Relaxed structures from a DFT study of SiCl4 adsorbed on Si-terminated CoSi2(111) precovered with 3.4 acac per nm²

They can include metastable forms and reference structures, such as a clean host or a free molecule. Learned potentials proposed many of the starting structures, and made any amorphous part.

A slab (C25Cl4Co48H35O10Si97), relaxed in rev-vdW-DF2 with the first 72 atoms held:
219
Lattice="13.1029 0 0 -6.5515 11.3475 0 0 0 32.5" pbc="T T F"
Si 4.368 0 6
Si 10.919 0 6
Si 1.092 1.891 6
Si 7.643 1.891 6
Si -2.184 3.783 6
Si 4.368 3.783 6
Si 1.092 5.674 6
Si 7.643 5.674 6
Si -2.184 7.565 6
Si 4.368 7.565 6
Si -5.46 9.456 6
Si 1.092 9.456 6
Co 2.184 0 6.772
Co 8.735 0 6.772
Co -1.092 1.891 6.772
Co 5.46 1.891 6.772
Co 2.184 3.783 6.772
Co 8.735 3.783 6.772
Co -1.092 5.674 6.772
Co 5.459 5.674 6.772
Co -4.368 7.565 6.772
Co 2.184 7.565 6.772
Co -1.092 9.456 6.772
Co 5.459 9.456 6.772
Si 0 0 7.544
Si 6.551 0 7.544
Si 3.276 1.891 7.544
Si 9.827 1.891 7.544
Si 0 3.783 7.544
Si 6.551 3.783 7.544
Si -3.276 5.674 7.544
Si 3.276 5.674 7.544
Si 0 7.565 7.544
Si 6.551 7.565 7.544
Si -3.276 9.456 7.544
Si 3.276 9.456 7.544
Si 2.184 0 9.088
Si 8.735 0 9.088
Si -1.092 1.891 9.088
Si 5.46 1.891 9.088
Si 2.184 3.783 9.088
Si 8.735 3.783 9.088
Si -1.092 5.674 9.088
Si 5.459 5.674 9.088
Si -4.368 7.565 9.088
Si 2.184 7.565 9.088
Si -1.092 9.456 9.088
Si 5.459 9.456 9.088
Co 0 0 9.861
Co 6.551 0 9.861
Co 3.276 1.891 9.861
Co 9.827 1.891 9.861
Co 0 3.783 9.861
Co 6.551 3.783 9.861
Co -3.276 5.674 9.861
Co 3.276 5.674 9.861
Co 0 7.565 9.861
Co 6.551 7.565 9.861
Co -3.276 9.456 9.861
Co 3.276 9.456 9.861
Si 4.368 0 10.633
Si 10.919 0 10.633
Si 1.092 1.891 10.633
Si 7.643 1.891 10.633
Si -2.184 3.783 10.633
Si 4.368 3.783 10.633
Si 1.092 5.674 10.633
Si 7.643 5.674 10.633
Si -2.184 7.565 10.633
Si 4.368 7.565 10.633
Si -5.46 9.456 10.633
Si 1.092 9.456 10.633
Si 13.087 0 12.173
Si 3.274 1.892 12.163
Si 9.833 1.889 12.178
Si -0.003 3.78 12.183
Si 6.55 3.781 12.173
Si -3.276 5.674 12.179
Si 3.277 5.675 12.178
Si 0.012 7.564 12.182
Si 6.533 7.566 12.173
Si -3.275 9.446 12.165
Si 3.277 9.46 12.178
Si 0.018 11.331 12.171
Co 7.653 1.886 12.944
Co -2.185 3.79 12.948
Co 7.633 5.671 12.931
Co -2.173 7.57 12.934
Co 4.355 7.569 12.947
Co 1.102 9.443 12.949
Co -2.17 11.332 12.946
Co 10.923 0.004 12.962
Co 1.088 1.888 12.983
Co 4.368 3.776 12.97
Co 1.092 5.677 12.952
Co 7.628 9.45 12.966
Si 5.466 1.877 13.593
Si 2.182 3.787 13.644
Si -4.364 7.564 13.625
Si -4.36 11.337 13.554
Si 11.997 1.897 13.696
Si 8.728 3.777 13.663
Si -1.087 5.671 13.678
Si 5.452 5.681 13.673
Si 2.185 7.557 13.72
Si -1.08 9.458 13.695
Si 5.439 9.454 13.688
Si 2.18 11.343 13.683
Si 7.629 5.717 15.249
Si -2.145 7.566 15.243
Si 10.874 0.019 15.304
Si 1.019 1.916 15.348
Si 7.628 1.913 15.289
Si 10.886 3.798 15.281
Si 4.372 3.852 15.329
Si 1.085 5.659 15.291
Si 4.339 7.581 15.283
Si 1.113 9.427 15.274
Si 7.573 9.426 15.33
Si -2.177 11.319 15.285
Co 5.425 1.899 15.813
Co -4.415 11.339 15.756
Co 2.193 3.761 15.898
Co 8.697 3.826 15.94
Co -4.333 7.587 15.883
Co 8.692 0.013 15.958
Co 11.954 1.92 15.987
Co -1.1 5.675 15.968
Co 5.457 5.726 15.954
Co 2.183 7.516 16.026
Co -1.063 9.464 15.999
Co 5.388 9.464 15.968
Si 3.266 1.855 16.593
Si 6.529 3.822 16.649
Si 9.805 5.702 16.606
Si -3.265 9.464 16.598
Si 6.548 0.025 16.746
Si 9.728 1.932 16.727
Si -0.009 3.81 16.719
Si 6.624 7.545 16.72
Si 0 7.575 16.678
Si 6.547 11.333 16.676
Si 3.268 5.64 16.807
Si 3.153 9.481 16.784
H 11.027 0.253 18.039
H 4.633 7.933 18.021
O 3.257 1.266 18.211
O -3.563 9.903 18.234
O 6.264 3.23 18.27
O 6.327 0.477 18.41
O 0.578 4.034 18.402
O 9.489 2.101 18.548
O 6.982 7.6 18.496
O -6.214 11.324 18.471
O 3.355 5.311 18.551
H -1.489 5.792 18.643
O 2.861 9.46 18.621
C 11.309 0.74 18.974
C 4.862 8.376 18.994
C 12.629 0.524 19.35
H 8.283 4.721 19.312
C 0.359 4.999 19.281
C 10.376 1.683 19.414
C 6.18 8.186 19.369
C -3.068 9.981 19.443
C 3.395 1.134 19.498
C 6.817 3.203 19.457
H -1.656 8.408 19.475
C 3.772 9.098 19.49
C 6.678 0.711 19.648
C -1.055 5.341 19.568
C 2.791 5.583 19.706
H -1.659 4.442 19.76
H 6.689 5.312 19.778
H -3.311 7.891 19.829
C 7.397 4.485 19.942
H 0.986 10.142 19.924
H 4.242 3.021 19.96
C 1.413 5.625 19.954
C -2.58 8.696 20.02
H 2.483 2.966 20.09
C -3.001 11.215 20.093
C 6.89 1.997 20.161
C 3.402 2.391 20.294
H 7.661 9.353 20.341
H -1.155 6.059 20.391
H 4.612 6.403 20.508
C 0.349 10.842 20.487
C 0.156 0.948 20.638
H 0.396 2.027 20.593
C 6.872 8.633 20.614
H -0.609 10.331 20.668
H 1.101 0.408 20.778
C 10.311 2.297 20.779
H 9.627 3.152 20.773
C 3.749 5.81 20.84
H 1.126 6.153 20.867
C 3.487 9.436 20.917
H 7.695 4.44 20.999
H 3.388 10.525 21.049
H 11.3 2.631 21.119
H 7.37 7.771 21.09
H -2.359 8.766 21.093
H 7.238 2.051 21.194
H 4.136 4.843 21.205
H 2.523 8.983 21.203
H -2.754 11.207 21.156
H 6.199 9.103 21.338
H 3.492 2.201 21.373
H 12.597 0.778 21.498
H 9.948 1.561 21.517
H 0.809 11.085 21.455
H 4.257 9.051 21.594
H 3.254 6.307 21.686
Cl -3.121 5.828 22.766
Cl -0.299 7.568 23.066
Cl -0.213 4.244 23.153
Si -1.294 5.891 23.666
Cl -1.538 5.941 25.687

A slab (C25Cl4Co48H35O10Si97), relaxed in rev-vdW-DF2 with the first 72 atoms held:
219
Lattice="13.1029 0 0 -6.5515 11.3475 0 0 0 32.5" pbc="T T F"
Si 4.368 0 6
Si 10.919 0 6
Si 1.092 1.891 6
Si 7.643 1.891 6
Si -2.184 3.783 6
Si 4.368 3.783 6
Si 1.092 5.674 6
Si 7.643 5.674 6
Si -2.184 7.565 6
Si 4.368 7.565 6
Si -5.46 9.456 6
Si 1.092 9.456 6
Co 2.184 0 6.772
Co 8.735 0 6.772
Co -1.092 1.891 6.772
Co 5.46 1.891 6.772
Co 2.184 3.783 6.772
Co 8.735 3.783 6.772
Co -1.092 5.674 6.772
Co 5.459 5.674 6.772
Co -4.368 7.565 6.772
Co 2.184 7.565 6.772
Co -1.092 9.456 6.772
Co 5.459 9.456 6.772
Si 0 0 7.544
Si 6.551 0 7.544
Si 3.276 1.891 7.544
Si 9.827 1.891 7.544
Si 0 3.783 7.544
Si 6.551 3.783 7.544
Si -3.276 5.674 7.544
Si 3.276 5.674 7.544
Si 0 7.565 7.544
Si 6.551 7.565 7.544
Si -3.276 9.456 7.544
Si 3.276 9.456 7.544
Si 2.184 0 9.088
Si 8.735 0 9.088
Si -1.092 1.891 9.088
Si 5.46 1.891 9.088
Si 2.184 3.783 9.088
Si 8.735 3.783 9.088
Si -1.092 5.674 9.088
Si 5.459 5.674 9.088
Si -4.368 7.565 9.088
Si 2.184 7.565 9.088
Si -1.092 9.456 9.088
Si 5.459 9.456 9.088
Co 0 0 9.861
Co 6.551 0 9.861
Co 3.276 1.891 9.861
Co 9.827 1.891 9.861
Co 0 3.783 9.861
Co 6.551 3.783 9.861
Co -3.276 5.674 9.861
Co 3.276 5.674 9.861
Co 0 7.565 9.861
Co 6.551 7.565 9.861
Co -3.276 9.456 9.861
Co 3.276 9.456 9.861
Si 4.368 0 10.633
Si 10.919 0 10.633
Si 1.092 1.891 10.633
Si 7.643 1.891 10.633
Si -2.184 3.783 10.633
Si 4.368 3.783 10.633
Si 1.092 5.674 10.633
Si 7.643 5.674 10.633
Si -2.184 7.565 10.633
Si 4.368 7.565 10.633
Si -5.46 9.456 10.633
Si 1.092 9.456 10.633
Si 3.293 1.867 12.138
Si 9.84 1.875 12.124
Si 0.016 3.78 12.13
Si 6.556 3.776 12.131
Si 3.301 5.661 12.146
Si 9.828 5.662 12.138
Si 0.012 7.542 12.143
Si -3.275 9.426 12.148
Si 3.283 9.433 12.141
Si 0.001 11.316 12.135
Si 6.558 7.543 12.163
Si -6.533 11.315 12.15
Co 1.116 1.862 12.963
Co 7.666 1.852 12.988
Co -2.156 3.75 12.997
Co 4.401 3.761 13.032
Co 1.125 5.649 13.026
Co -2.174 7.527 13.038
Co 4.38 7.549 13
Co 1.108 9.421 13.012
Co 7.655 9.426 13.029
Co -2.181 11.302 13.028
Co 4.391 11.31 12.954
Co 7.642 5.646 13.052
Si -1.077 1.871 13.499
Si 5.467 1.86 13.498
Si 2.2 3.763 13.513
Si 8.755 3.761 13.486
Si -1.069 5.657 13.535
Si -1.079 9.436 13.542
Si 2.202 11.329 13.511
Si 5.447 5.686 13.623
Si 2.201 7.566 13.574
Si 8.741 7.551 13.583
Si 5.454 9.45 13.591
Si -4.377 11.342 13.585
Si 10.57 0.614 15.199
Si 0.723 2.509 15.213
Si 7.236 2.546 15.187
Si -2.557 4.429 15.225
Si 3.961 0.644 15.262
Si 3.97 4.426 15.271
Si 7.249 6.319 15.294
Si 0.724 6.362 15.261
Si -2.541 8.22 15.288
Si 4.012 8.154 15.295
Si -5.816 10.072 15.28
Si 0.735 10.138 15.272
Co 8.379 0.723 15.621
Co 5.043 2.54 15.589
Co 11.617 2.531 15.624
Co 8.333 4.437 15.568
Co 1.769 4.458 15.614
Co -1.458 6.339 15.655
Co 1.817 8.259 15.731
Co -1.46 10.156 15.651
Co 1.797 0.645 15.781
Co 8.37 8.185 15.756
Co 5.089 10.079 15.779
Co 5.079 6.268 15.88
Si 12.716 0.649 16.522
Si 6.202 0.713 16.538
Si 2.883 2.605 16.535
Si -0.38 4.367 16.516
Si 9.481 6.266 16.529
Si 9.437 2.611 16.553
Si 6.213 4.357 16.556
Si 2.867 6.246 16.63
Si 6.184 8.184 16.599
Si -0.4 8.305 16.584
Si -3.617 10.049 16.59
Si 2.891 10.253 16.581
H 2.309 8.315 17.84
H 0.331 6.286 17.857
H 3.78 0.649 17.985
O 6.398 3.497 18.09
O 9.644 5.698 18.163
O 6.425 0.553 18.258
O 9.598 2.737 18.272
O 2.874 2.905 18.322
O -0.36 4.01 18.307
O 3.051 10.523 18.347
O 2.788 6.042 18.436
O -0.541 8.496 18.38
O -3.681 9.765 18.385
C -0.185 6.253 18.815
C 3.125 0.668 18.858
C 2.724 8.304 18.876
H 7.433 7.112 19.018
C 2.717 1.955 19.212
C -0.459 4.946 19.219
C 8.899 5.575 19.244
C -0.643 7.488 19.226
C 3.204 9.538 19.229
C -3.906 10.767 19.219
C 5.912 3.409 19.289
C 2.791 7.002 19.344
H 4.286 4.731 19.434
C 6.251 0.914 19.499
C 9.244 3.077 19.481
H 5.851 5.52 19.651
C 8.227 6.809 19.735
H -4.168 7.65 19.733
C 8.825 4.352 19.908
C 5.282 4.612 19.892
C 5.952 2.191 19.979
H -5.785 10.157 19.993
H 8.868 1.06 20.056
H 4.91 10.453 20.108
H 0.581 10.424 20.151
H -2.115 8.531 20.355
C 4.024 9.881 20.43
C -4.784 10.429 20.376
H -1.161 10.55 20.406
C 9.361 1.955 20.463
H 1.008 2.058 20.483
C 2.065 2.377 20.483
H 2.081 3.472 20.548
C -1.313 7.8 20.525
C -0.217 11.116 20.462
H 10.428 1.694 20.58
C -0.882 4.49 20.576
H -0.73 3.407 20.661
H -1.96 4.677 20.718
H 7.784 6.677 20.732
C 2.79 6.583 20.78
H 8.391 4.378 20.91
H 2.33 5.59 20.886
H -4.396 9.542 20.9
H 5.705 2.24 21.043
H 5.167 4.505 20.98
H -1.729 6.901 20.994
H 4.343 8.98 20.97
H 3.457 10.523 21.124
H -4.881 11.247 21.095
H 3.815 6.519 21.183
H -0.59 8.25 21.228
H 2.558 1.941 21.363
H 8.945 2.211 21.447
H -0.331 5.007 21.374
H 2.235 7.31 21.389
H 6.491 0.102 21.497
Cl 12.334 1.13 22.919
Cl 1.13 3.71 23.884
Cl 2.303 0.596 24.121
Si 0.629 1.764 24.273
Cl -0.134 1.622 26.161

A slab (C25Cl4Co48H35O10Si97), relaxed in rev-vdW-DF2 with the first 72 atoms held:
219
Lattice="13.1029 0 0 -6.5515 11.3475 0 0 0 32.5" pbc="T T F"
Si 4.368 0 6
Si 10.919 0 6
Si 1.092 1.891 6
Si 7.643 1.891 6
Si -2.184 3.783 6
Si 4.368 3.783 6
Si 1.092 5.674 6
Si 7.643 5.674 6
Si -2.184 7.565 6
Si 4.368 7.565 6
Si -5.46 9.456 6
Si 1.092 9.456 6
Co 2.184 0 6.772
Co 8.735 0 6.772
Co -1.092 1.891 6.772
Co 5.46 1.891 6.772
Co 2.184 3.783 6.772
Co 8.735 3.783 6.772
Co -1.092 5.674 6.772
Co 5.459 5.674 6.772
Co -4.368 7.565 6.772
Co 2.184 7.565 6.772
Co -1.092 9.456 6.772
Co 5.459 9.456 6.772
Si 0 0 7.544
Si 6.551 0 7.544
Si 3.276 1.891 7.544
Si 9.827 1.891 7.544
Si 0 3.783 7.544
Si 6.551 3.783 7.544
Si -3.276 5.674 7.544
Si 3.276 5.674 7.544
Si 0 7.565 7.544
Si 6.551 7.565 7.544
Si -3.276 9.456 7.544
Si 3.276 9.456 7.544
Si 2.184 0 9.088
Si 8.735 0 9.088
Si -1.092 1.891 9.088
Si 5.46 1.891 9.088
Si 2.184 3.783 9.088
Si 8.735 3.783 9.088
Si -1.092 5.674 9.088
Si 5.459 5.674 9.088
Si -4.368 7.565 9.088
Si 2.184 7.565 9.088
Si -1.092 9.456 9.088
Si 5.459 9.456 9.088
Co 0 0 9.861
Co 6.551 0 9.861
Co 3.276 1.891 9.861
Co 9.827 1.891 9.861
Co 0 3.783 9.861
Co 6.551 3.783 9.861
Co -3.276 5.674 9.861
Co 3.276 5.674 9.861
Co 0 7.565 9.861
Co 6.551 7.565 9.861
Co -3.276 9.456 9.861
Co 3.276 9.456 9.861
Si 4.368 0 10.633
Si 10.919 0 10.633
Si 1.092 1.891 10.633
Si 7.643 1.891 10.633
Si -2.184 3.783 10.633
Si 4.368 3.783 10.633
Si 1.092 5.674 10.633
Si 7.643 5.674 10.633
Si -2.184 7.565 10.633
Si 4.368 7.565 10.633
Si -5.46 9.456 10.633
Si 1.092 9.456 10.633
Si 13.088 0.001 12.172
Si 3.275 1.893 12.163
Si 9.834 1.889 12.177
Si -0.002 3.781 12.183
Si 6.549 3.782 12.173
Si -3.277 5.674 12.18
Si 3.278 5.676 12.179
Si 0.012 7.564 12.183
Si 6.533 7.567 12.174
Si -3.275 9.445 12.165
Si 3.277 9.46 12.179
Si 0.018 11.331 12.17
Co 7.653 1.887 12.943
Co 7.631 5.673 12.93
Co -2.173 7.569 12.933
Co 4.355 7.569 12.947
Co 1.102 9.444 12.949
Co -2.17 11.333 12.945
Co 10.924 0.003 12.964
Co 1.088 1.89 12.985
Co -2.184 3.79 12.951
Co 4.369 3.776 12.971
Co 1.094 5.678 12.953
Co 7.629 9.451 12.964
Si 5.466 1.877 13.597
Si 2.183 3.789 13.646
Si -4.364 7.564 13.627
Si -4.36 11.337 13.55
Si 11.998 1.897 13.691
Si 8.727 3.779 13.66
Si -1.085 5.672 13.677
Si 5.451 5.682 13.683
Si 2.186 7.559 13.725
Si -1.08 9.457 13.691
Si 5.441 9.453 13.688
Si 2.181 11.344 13.677
Si 7.623 5.722 15.246
Si -2.148 7.566 15.241
Si 10.875 0.015 15.306
Si 7.624 1.921 15.285
Si 4.373 3.847 15.33
Si 10.884 3.803 15.285
Si 1.091 5.665 15.293
Si 4.343 7.577 15.283
Si 1.112 9.43 15.276
Si 7.578 9.425 15.325
Si -2.175 11.317 15.284
Si 1.023 1.917 15.351
Co 5.426 1.892 15.818
Co -4.41 11.34 15.751
Co 8.691 0.019 15.948
Co 2.196 3.764 15.899
Co 8.692 3.834 15.935
Co -4.336 7.587 15.887
Co 11.955 1.921 15.979
Co -1.098 5.679 15.966
Co 5.452 5.72 15.97
Co 2.189 7.523 16.034
Co -1.065 9.461 15.992
Co 5.396 9.461 15.968
Si 3.267 1.854 16.599
Si 9.806 5.704 16.605
Si -3.265 9.464 16.597
Si 6.55 0.024 16.748
Si 9.722 1.94 16.71
Si -0.008 3.813 16.709
Si 6.528 3.818 16.657
Si 6.621 7.542 16.721
Si 0.004 7.577 16.678
Si 6.556 11.33 16.668
Si 3.265 5.643 16.824
Si 3.157 9.488 16.783
H 11.062 0.317 18.01
H 4.643 7.964 18.047
O 3.258 1.283 18.223
O -3.564 9.915 18.232
O 6.275 3.139 18.252
O 6.356 0.35 18.443
O 0.561 4.018 18.396
O 9.489 2.12 18.525
O 6.984 7.561 18.503
O -6.2 11.338 18.46
O 3.315 5.313 18.57
O 2.927 9.563 18.624
H -1.488 5.829 18.655
C 11.342 0.805 18.944
C 4.9 8.426 19.003
C 12.653 0.566 19.331
H 8.242 4.692 19.302
C 0.325 4.964 19.291
C 10.391 1.726 19.389
C 6.821 3.13 19.443
C 6.207 8.157 19.385
H -1.639 8.422 19.448
C -3.062 9.986 19.438
C 3.408 1.138 19.508
C 3.869 9.239 19.478
C -1.091 5.306 19.56
C 6.701 0.634 19.672
H -1.714 4.406 19.661
C 2.749 5.573 19.726
H 6.63 5.233 19.764
H -3.289 7.89 19.798
C 7.363 4.428 19.93
H 4.27 3.019 19.976
C 1.371 5.585 19.982
C -2.564 8.697 19.999
H 0.968 10.05 20.033
H 2.512 2.971 20.126
C -2.992 11.215 20.095
C 6.91 1.931 20.157
C 3.431 2.39 20.314
H -1.208 5.96 20.432
H 4.505 6.524 20.52
H 7.527 9.388 20.521
C 0.179 0.981 20.622
H 0.419 2.06 20.587
C 0.344 10.79 20.558
H 9.651 3.2 20.75
C 6.896 8.494 20.667
H 1.122 0.439 20.763
C 10.309 2.324 20.758
C 3.709 5.842 20.848
H -0.626 10.31 20.754
H 1.075 6.099 20.901
H 7.57 7.665 20.933
C 3.697 9.743 20.875
H 3.093 10.656 20.873
H 7.659 4.393 20.987
H 11.299 2.617 21.13
H -2.339 8.754 21.073
H 7.251 2.006 21.191
H 4.195 4.902 21.161
H -2.738 11.202 21.157
H 3.532 2.19 21.389
H 4.661 9.951 21.355
H 12.617 0.809 21.481
H 9.9 1.589 21.473
H 6.202 8.67 21.497
H 3.174 8.983 21.486
H 0.8 11.061 21.521
H 3.194 6.259 21.726
Cl -3.319 6.039 22.623
Cl -0.461 4.416 23.164
Si -2.28 4.892 23.948
Cl 9.775 3.185 24.329
Cl -2.019 5.928 25.681

A slab (C25Cl4Co48H35O10Si97), relaxed in rev-vdW-DF2 with the first 72 atoms held:
219
Lattice="13.1029 0 0 -6.5515 11.3475 0 0 0 32.5" pbc="T T F"
Si 4.368 0 6
Si 10.919 0 6
Si 1.092 1.891 6
Si 7.643 1.891 6
Si -2.184 3.783 6
Si 4.368 3.783 6
Si 1.092 5.674 6
Si 7.643 5.674 6
Si -2.184 7.565 6
Si 4.368 7.565 6
Si -5.46 9.456 6
Si 1.092 9.456 6
Co 2.184 0 6.772
Co 8.735 0 6.772
Co -1.092 1.891 6.772
Co 5.46 1.891 6.772
Co 2.184 3.783 6.772
Co 8.735 3.783 6.772
Co -1.092 5.674 6.772
Co 5.459 5.674 6.772
Co -4.368 7.565 6.772
Co 2.184 7.565 6.772
Co -1.092 9.456 6.772
Co 5.459 9.456 6.772
Si 0 0 7.544
Si 6.551 0 7.544
Si 3.276 1.891 7.544
Si 9.827 1.891 7.544
Si 0 3.783 7.544
Si 6.551 3.783 7.544
Si -3.276 5.674 7.544
Si 3.276 5.674 7.544
Si 0 7.565 7.544
Si 6.551 7.565 7.544
Si -3.276 9.456 7.544
Si 3.276 9.456 7.544
Si 2.184 0 9.088
Si 8.735 0 9.088
Si -1.092 1.891 9.088
Si 5.46 1.891 9.088
Si 2.184 3.783 9.088
Si 8.735 3.783 9.088
Si -1.092 5.674 9.088
Si 5.459 5.674 9.088
Si -4.368 7.565 9.088
Si 2.184 7.565 9.088
Si -1.092 9.456 9.088
Si 5.459 9.456 9.088
Co 0 0 9.861
Co 6.551 0 9.861
Co 3.276 1.891 9.861
Co 9.827 1.891 9.861
Co 0 3.783 9.861
Co 6.551 3.783 9.861
Co -3.276 5.674 9.861
Co 3.276 5.674 9.861
Co 0 7.565 9.861
Co 6.551 7.565 9.861
Co -3.276 9.456 9.861
Co 3.276 9.456 9.861
Si 4.368 0 10.633
Si 10.919 0 10.633
Si 1.092 1.891 10.633
Si 7.643 1.891 10.633
Si -2.184 3.783 10.633
Si 4.368 3.783 10.633
Si 1.092 5.674 10.633
Si 7.643 5.674 10.633
Si -2.184 7.565 10.633
Si 4.368 7.565 10.633
Si -5.46 9.456 10.633
Si 1.092 9.456 10.633
Si -0.005 0.015 12.134
Si 3.29 1.901 12.129
Si 9.838 1.898 12.138
Si -0.003 3.785 12.134
Si 6.565 3.803 12.133
Si 3.285 5.705 12.145
Si 9.826 5.672 12.14
Si 6.539 7.587 12.142
Si -3.261 9.468 12.135
Si 0.019 11.333 12.139
Si 0.02 7.59 12.16
Si 3.269 9.461 12.15
Co 4.404 0.006 13.015
Co 10.929 0.023 13.017
Co 1.105 1.924 13.001
Co 7.664 1.913 12.994
Co -2.173 3.798 13.004
Co 4.393 3.823 12.989
Co 1.103 5.694 12.979
Co 7.651 5.708 12.997
Co -2.168 7.578 12.955
Co -5.458 9.483 13.008
Co 4.36 7.598 13.063
Co 1.103 9.467 13.09
Si 2.198 0.021 13.474
Si 5.47 1.907 13.484
Si 2.198 3.796 13.511
Si 8.734 3.791 13.538
Si -1.083 5.678 13.534
Si -4.356 7.586 13.521
Si 8.743 0.012 13.56
Si -1.09 1.894 13.565
Si 5.454 5.69 13.564
Si 2.174 7.545 13.63
Si -1.095 9.434 13.618
Si 5.456 9.471 13.565
Si 7.249 1.257 15.234
Si 3.997 3.124 15.244
Si 0.753 5.007 15.233
Si 7.251 5.048 15.227
Si -2.515 6.965 15.202
Si -2.588 10.663 15.241
Si 0.693 1.22 15.256
Si 10.544 3.14 15.251
Si 3.989 6.893 15.32
Si 0.738 8.8 15.335
Si 7.229 8.773 15.254
Si 3.996 10.719 15.284
Co -4.794 10.646 15.51
Co 5.04 1.193 15.552
Co 1.82 3.062 15.607
Co 11.624 1.252 15.736
Co 8.328 3.147 15.688
Co -1.459 5.023 15.692
Co 5.072 4.987 15.713
Co 8.387 6.909 15.661
Co 5.04 8.788 15.709
Co 1.794 10.707 15.707
Co 1.812 6.866 15.83
Co -1.451 8.824 15.845
Si 9.454 5.047 16.439
Si 2.875 1.143 16.522
Si 6.138 3.079 16.543
Si -3.688 8.82 16.522
Si 9.388 1.276 16.579
Si -0.336 3.146 16.562
Si -0.375 6.913 16.551
Si 6.229 6.865 16.575
Si 6.222 10.646 16.569
Si -0.386 10.762 16.628
Si 2.875 4.911 16.652
Si 2.846 8.827 16.658
H 4.141 10.98 17.923
H 4.253 7.216 17.96
O 2.834 0.786 18.203
O 5.958 2.564 18.198
O -3.933 9.316 18.16
O 0.135 3.426 18.252
O 6.599 6.849 18.327
O -0.416 11.135 18.312
O 9.194 1.512 18.374
O 2.956 4.677 18.405
O 6.526 10.635 18.354
H -1.976 5.183 18.486
O 2.605 8.909 18.469
C 10.976 0.12 18.854
C 4.527 7.695 18.901
C -0.086 4.428 19.088
H 7.891 4.164 19.236
C 5.848 7.453 19.241
C 5.736 11.219 19.232
C 10.069 1.093 19.262
H -1.893 7.846 19.263
C -3.345 9.384 19.326
C 6.538 2.538 19.368
C -1.499 4.761 19.399
C 3.52 8.546 19.352
C 6.468 0.036 19.548
C 3.095 0.551 19.455
C 2.353 4.989 19.53
H -2.072 3.854 19.635
C 0.969 5.068 19.742
H -3.517 7.285 19.685
H 6.278 4.617 19.782
H 3.964 2.425 19.944
C 7.051 3.839 19.884
C -2.798 8.103 19.855
H 0.712 9.436 19.864
C -3.25 10.611 19.987
C 6.657 1.329 20.06
H 2.225 2.335 20.233
H -1.584 5.492 20.211
H 7.22 8.736 20.244
C 3.167 1.764 20.32
H 0.094 1.384 20.429
H 4.186 5.752 20.365
C 0.11 10.177 20.411
C -0.16 0.31 20.501
C 6.603 7.848 20.465
C 10.011 1.741 20.61
H 9.368 2.626 20.58
H 0.679 5.637 20.629
H -0.866 9.712 20.616
H -5.77 11.109 20.639
C 3.274 5.235 20.692
H 7.296 7.035 20.735
C 3.316 9.043 20.744
H 2.941 10.074 20.733
H 7.39 3.776 20.927
H -2.527 8.158 20.918
H 11.01 2.034 20.96
H -2.93 10.582 21.031
H 7.004 1.387 21.093
H 3.578 4.275 21.143
H 5.956 8.062 21.323
H 2.56 8.415 21.252
H 4.238 8.996 21.334
H 12.292 0.168 21.375
H 9.602 1.039 21.359
H 3.358 1.52 21.373
H 0.585 10.426 21.37
H 2.773 5.821 21.477
Cl 9.732 5.21 22.714
Cl -0.441 3.626 22.945
Cl -0.542 6.956 22.946
Si -1.507 5.257 23.543
Cl -1.672 5.257 25.574
